Compound & Space group & System & Functional & VBM depth below vacuum [eV] \\
\hline
(112)-oriented LiNO3·3H2O surface & #63 & outermost layer O (out of NO3H), subsurface H, NO2H (out of NO3H) and H, from the bulk band edges & r2SCAN+rVV10 & 7.11 \\
(10-10)-oriented GaInCu2O4 surface & #164 & outermost layer CuO2, subsurface InGa, from the bulk band edges & DFT-r2SCAN & 5.07 \\
SrCaF4 & R-3m & (01-15) surface, ending in F over Sr, from the bulk band edges & DFT-r2SCAN & 7.52 \\
(110)-oriented MoKCs2F6 surface & #225 & outermost layer 2 F, subsurface Cs2KMoF2, from the bulk band edges & DFT-HSE06 & 4.97 \\
BiAsN & Cm & (001) surface, ending in Bi over As, from the bulk band edges & r2SCAN+rVV10 & 3.74 \\
SrB2S4 & R-3 & (01-12) surface, ending in S over SrB, from the bulk band edges & DFT-r2SCAN & 6.77 \\
(10-14)-oriented dolomite CaMgC2O6 surface & #148 & outermost layer O, subsurface O and CaMgC2O2, from the bulk band edges & DFT-HSE06 & 7.92 \\
Al2TiO5 & Cmc21 & (110) surface, ending in 2 O over O, from the bulk band edges & DFT-r2SCAN & 7.29 \\
(100)-oriented NaMgSO4F surface & #15 & outermost layer O, subsurface O and NaMgSF, from the bulk band edges & DFT-r2SCAN & 7.77 \\
C12H14O16Zn3 & P-1 & (001) surface, ending in HO over O, from the bulk band edges & r2SCAN+rVV10 & 7.00 \\
(100)-oriented half-Heusler BiNiSc surface & #216 & outermost layer Ni, subsurface ScBi, from the bulk band edges & DFT-r2SCAN & 3.67 \\
(21-30)-oriented Zn7MgO8 surface & #156 & outermost layer ZnO (out of MgZnO2), subsurface half a plane of Zn2O2, half a plane of Zn2O2, half a plane of Zn2O2 and MgZnO2, from the bulk band edges & DFT-r2SCAN & 6.23 \\